DFT results

Q: What does PBEsol at r2SCAN's lattice give for the silicon-vacancy pair (Si_Al–V_N) in AlN (charge -1, Cs symmetry)?
A: The interatomic distance d_Si–N from the defect Si, averaged over 3 adjacent N atoms is 1.854 Å.